First-principles data

Formula, Space group, System, Functional, Remark, Substitution energy E_sub [eV]
TaWMo2Se8, Imm2, "Nb substituting for Mo, 1 in 4", MACE-MPA-0 (machine-learned potential), doubtful: it includes the strain energy of another functional's geometry, -0.37
orthorhombic In5Zr2Mg, "Pbam, orthorhombic", "Cd on the In site (site 2 of 3), 1 in every 20 substituted", HSE06, doubtful: it includes the strain energy of another functional's geometry, -0.21